Task: estimate the r²SCAN result for the tetragonal CoNbGe2(100) surface (space group #129) (3.7 Å film).
Answer: mean distance to the nearest neighbour 2.422 Å, distance between the film's outermost nuclei 3.433 Å and shortest distance between two atoms 2.342 Å

Task: estimate the GGA-PBEsol result for Y substituting for Hf (14-fold site) in hexagonal Hf4Al3 (space group #191) (under +3% of biaxial strain in the (0001) plane, 25% Y).
Answer: density of states within about 0.4 eV of the Fermi level 0.664 states/eV per atom